First-principles data

## La-Ni-Bi compound LaNiBi [P63/mmc], in the unit cell of LaNiSb
PBEsol results
total magnetic moment per atom: 0.0 Bohr magnetons per atom

## Fe3N2 [I4/mmm], +0.75% uniaxial strain along [100]
BEEF-vdW results
remark: not the ground state
total magnetic moment per atom: 0.0 Bohr magnetons per atom

## Cl2F2V [P2/c], external pressure of 4.5 GPa
r²SCAN+rVV10 results
total magnetic moment per atom: 0.2 Bohr magnetons per atom

## TaMnCrS6 [Cm]
rVV10 results
total magnetic moment per atom: 0.7 Bohr magnetons per atom

## CdCuHgMgO4 [Cm]
HSE06 results
total magnetic moment per atom: 0.1 Bohr magnetons per atom

## Ag-Ru-Au compound AgRuAu2 [I-4m2]
PBEsol results
total magnetic moment per atom: 0.4 Bohr magnetons per atom

## DyIrSi3 [I4mm], -1% uniaxial strain along [100]
PBEsol results
total magnetic moment per atom: 0.9 Bohr magnetons per atom

## manganese antimonide (MnSb2) [I4/mcm]
HSEsol results
total magnetic moment per atom: 1.2 Bohr magnetons per atom

## lanthanum osmium hydride (LaOsH6) [R-3m], in the unit cell of ThOsH6
SCAN+rVV10 results
total magnetic moment per atom: 0.1 Bohr magnetons per atom

## MoAs2 [Pa-3]
MS0 results
total magnetic moment per atom: 0.7 Bohr magnetons per atom

## Cu3Au-type MnNi3
rVV10+SOC results
total magnetic moment per atom: 1.2 Bohr magnetons per atom
measured: saturation moment per atom = 1.1 μB (Cu3Au(L1_2) type, ordered, extrapolated to 0 K, highest reported value)

## magnesium neodymium platinum germanide (MgNdPtGe2) [I-4m2]
LDA+U results
total magnetic moment per atom: 0.7 Bohr magnetons per atom

## Pd2Fe7 [P-31m]
r²SCAN+SOC results
total magnetic moment per atom: 2.4 Bohr magnetons per atom

## Pb2Fe2OS2F2 [I4/mmm]
r²SCAN+rVV10 results
total magnetic moment per atom: 0.9 Bohr magnetons per atom

## CrMn2Ni [Fm-3m], +3.6% biaxial strain in the (001) plane
r²SCAN results
total magnetic moment per atom: 3.0 Bohr magnetons per atom

## iron nickel boride (Fe2NiB2) [P2/m]
LDA results
total magnetic moment per atom: 0.5 Bohr magnetons per atom